Simulation summary

Q: What does HSE06-D3(BJ)//r²SCAN+rVV10 give for a neutral S atom on Si's site in clean Si(001)-2×1 (4-dimer supercell) (lateral cell area of 1.18 nm²) (remark: r2SCAN+rVV10 missed its lab check; its electronic state is in doubt; the dopant has lost some of that site's bonds)?
A: The energy change on moving the atom from the ninth to the sixth layer is -0.34 eV.